[HSE06] Ga3In3As2Sb4 (space group P3m1) (remark: doubtful): calculated electronic gap between occupied and empty levels = 0.016 eV
[DD-r²SCANH] RhInNa2O4 (space group P2/m), Cd-on-In substitution (Cd_In), 1/4 substitution (remark: doubtful: the k-mesh, or the interpolation on it, may be too coarse): calculated electronic gap between occupied and empty levels = 0.653 eV